* hydrogenated amorphous silicon (a-Si:H) containing 10% hydrogen (H$_{12}$Si$_{108}$ supercell), reaction Si-H + HF → Si-F + H2 of one molecule with one Si-H bond, at one 1.49 Å bond picked as typical, with the attacked Si bonded to 2 H and 2 Si, and the leaving H to 1 Si: PBE0-D3(BJ) on r²SCAN+rVV10 geometries (remark: not checked against measurements; a learned potential made the glass; some cells of the glass have a lower form) reactant complex energy with respect to the isolated molecule and the empty glass 0.34 eV
* amorphous In-Zn mixed oxide with a molar In-to-Zn ratio of 1:1, O atom (bonded to 3 In and 1 Zn; 3.83 Å from the defect) (the lower in coupling of 2 such) at an O vacancy (charge +2; the missing O was bonded to 4 In; nearest metals In at 1.8 Å, In at 2.3 Å, In at 2.7 Å, In at 2.7 Å and In at 3.4 Å): HSE06 on r²SCAN geometries (remark: such values missed their lab check; a learned potential made the glass; the structure isn't a minimum in HSE06; includes a lasting rearrangement of the glass) ¹⁷O quadrupolar coupling constant C_Q -2.21 MHz